{"compound": "InPF6", "space_group": "R-3", "method": "a fit to the RPA's screening (on r2SCAN's bands)", "inverse range of the screening [Å⁻¹]": 1.36}
{"compound": "hexagonal ordered Hf0.5Zr0.5", "space_group": "P-6m2", "method": "derived from Eliashberg theory (on r2SCAN's linear response, with PBEsol's spin-orbit correction)", "depairing current density without defects [MA/cm²]": 4.38}
{"compound": "tetragonal KLiS", "space_group": "P4/nmm", "method": "a photodiode's simulation (drift-diffusion, with HSE06's gap and carriers and r2SCAN+rVV10's spectrum)", "bandwidth-efficiency product [GHz]": 0.00, "quantum efficiency at 850 nm [%]": 0.00}
{"compound": "tetragonal SrAu2Ga2", "space_group": "P4/nmm", "method": "DFT-r2SCAN", "bulk modulus [GPa]": 77}
{"compound": "Y4BSe3", "space_group": "R-3m", "method": "DFT-r2SCAN", "mean ε2 of the transitions between bands from 800 to 2500 nm": 21.2, "mean absorption of a small sphere in water from 700 to 1350 nm [μm² per μm³]": 13.2, "mean absorption of a small sphere in water from 400 to 700 nm [μm² per μm³]": 26.8}
{"compound": "cubic ZrRh3B(210) slab", "space_group": "Pm-3m", "method": "DFT-r2SCAN", "surface energy [J/m²]": 2.36}
{"compound": "monoclinic Rb2Sb3Te6(010) slab", "space_group": "C2/m", "method": "r2SCAN+rVV10", "remark": "perhaps lowered by a distortion", "surface energy [J/m²]": 0.23}
{"compound": "T′-samarium copper oxide", "space_group": "I4/mmm", "method": "Meep, on r2SCAN with the gap of HSE06", "contrast of the mask's dense lines [%]": 99.6, "mask's difference in best focus between two pitches [nm]": 24.6}
{"compound": "cubic ordered In0.75Al0.25As", "space_group": "P-43m", "method": "r2SCAN+rVV10", "bulk modulus [GPa]": 64}
{"compound": "trigonal Ga2V4O9", "space_group": "P-3c1", "method": "DFT-HSE06", "theoretical least direct gap [eV]": 2.32, "theoretical band gap with spin-orbit coupling [eV]": 2.32}
{"compound": "Mg3In2S6", "space_group": "C2/m", "system": "(10-1) surface", "method": "DFT-r2SCAN", "surface energy [J/m²]": 0.42}
{"compound": "Ti2VO4", "space_group": "Imma", "method": "DFT-r2SCAN", "shear modulus [GPa]": 57, "Young's modulus [GPa]": 155}
{"compound": "orthorhombic SrCd3O4", "space_group": "Cmmm", "method": "r2SCAN0, of the electrons alone, at long wavelengths", "birefringence": 0.017, "refractive index": 2.086}
{"compound": "rhombohedral KLuO2", "space_group": "R-3m", "method": "r2SCANh", "static dielectric constant": 12.7}
{"compound": "Sr2P2S6", "space_group": "P21/c", "method": "r2SCAN-L", "mean shielding of ³¹P [ppm]": 185, "spread of ³¹P's shielding between its sites [ppm]": 0}
{"compound": "monoclinic bismuth iron molybdate", "method": "DFT-r2SCAN", "depth of absorption at 30.4 nm by TDDFT [nm]": 15.9, "depth of absorption at 58.4 nm by TDDFT [nm]": 11.0, "reflectance at 30.4 nm by TDDFT [%]": 0.61, "reflectance at 58.4 nm by TDDFT [%]": 6.65}